Calculated properties

r²SCAN gives interfacial Al replacing Ni in the CSL-matched NiAl(110)/AlN(000-1) interface with N-terminated wurtzite AlN (AlN strained 3.7% and -2.7% to fit a 8:11 surface-cell match at 12.4°, antisite density one per 0.93 nm²) (remark: not checked against measurements; an idealized interface, with no sites tried inside the AlN) a segregation energy from a substitutional site in bulk NiAl (negative if bound) (most stable site) of -2.23 eV. r²SCAN predicts that NiAl(110)/SiO2(0001) coincidence interface (α-quartz, O-terminated), P on Ni site (substitutional solute on the Ni sublattice at 2.2 Å from the interfacial plane, 1.74 nm² per solute, 15:8 supercell matching, rotation 30°, in-plane strain in SiO2 of 2.9% and 0.8%) (remark: not checked against measurements; an idealized interface, with no sites tried inside the SiO2; the partner has distorted; the solute relaxes over 1 Å off that site) has a segregation energy from a substitutional site in bulk NiAl (negative if bound) of -2.60 eV. RPBE gives Cu in place of Al at the NiAl(110) / 3C-SiC(111) (Si-terminated) coincidence interface (one impurity atom per 1.16 nm², near-coincidence match of 10:14 surface cells, in-plane rotation 10.9°, misfit accommodated by straining SiC 1.4% and -0.6%) (remark: not checked against measurements; an idealized interface, with no sites tried inside the SiC) a segregation energy from a substitutional site in bulk NiAl (negative if bound) (most stable site) of -0.24 eV. r²SCAN predicts that Ta substituting for Al at the Σ3 (111)[1-10] symmetric tilt grain boundary in CsCl-type NiAl (substituting on the most compressed Al site, one solute atom per 0.57 nm²) (remark: not checked against measurements) has a segregation energy from a substitutional site in bulk NiAl (negative if bound) of 0.11 eV.